Computed values

compound  system  functional  remark  O 1s binding energy shift in the initial-state approximation, relative to the O mean in the pristine film [eV]  initial-state O 1s core-level binding energy shift relative to the same atom in the defect-free structure [eV]
amorphous In-Ga-Zn-O (In:Ga:Zn = 4:2:3)  O atom (bonded to 1 In, 1 Ga and 1 Zn; 3.23 Å from the defect) at an O vacancy holding one H (charge -1; as H on metal; the missing O was bonded to 1 In, 1 Ga and 2 Zn; nearest metals Zn at 1.6 Å, In at 2.0 Å, In at 2.2 Å, Zn at 2.3 Å and Ga at 3.0 Å)  r2SCAN meta-GGA  not checked against measurements; a learned potential made the glass; it may ionize in a larger cell; metals trap two of the electrons, and in HSE06 such forms are almost never as stable as charge +1; without the cell's charged background, about 0.2 eV higher per unit of positive charge; with the core hole its sign may differ  -0.33  0.17
Ga2O3 in the amorphous state  O atom (bonded to 3 Ga; 2.85 Å from the defect) at an O vacancy (charge 0; the missing O was bonded to 3 Ga; nearest metals Ga at 1.5 Å, Ga at 1.6 Å, Ga at 2.5 Å, Ga at 3.3 Å and Ga at 3.3 Å)  r2SCAN meta-GGA  not checked against measurements; a learned potential made the glass; with the core hole its sign may differ  -0.30  -0.28
InGaZnO4 in the amorphous state  O atom (bonded to 2 Ga and 2 Zn; 3.48 Å from the defect) at an O vacancy holding one H (charge +1; as H on metal; the missing O was bonded to 2 In, 1 Ga and 1 Zn; nearest metals Ga at 2.0 Å, In at 2.3 Å, Zn at 2.3 Å, In at 2.4 Å and Zn at 3.3 Å)  r2SCAN meta-GGA  not checked against measurements; a learned potential made the glass; without the cell's charged background, about 0.2 eV higher per unit of positive charge; with the core hole its sign may differ  0.14  0.21
amorphous In-Ga-Zn oxide (In:Ga:Zn = 2:1:1)  O atom (bonded to 2 In and 2 Zn; 2.88 Å from the defect) at an O vacancy holding one H (charge -1; as H on metal; the missing O was bonded to 2 In and 1 Ga; nearest metals In at 1.9 Å, Ga at 2.1 Å, In at 2.3 Å, Zn at 2.7 Å and Zn at 3.2 Å)  r2SCAN meta-GGA  not checked against measurements; a learned potential made the glass; it may ionize in a larger cell; metals trap two of the electrons, and in HSE06 such forms are almost never as stable as charge +1; without the cell's charged background, about 0.2 eV higher per unit of positive charge; with the core hole its sign may differ  0.23  0.01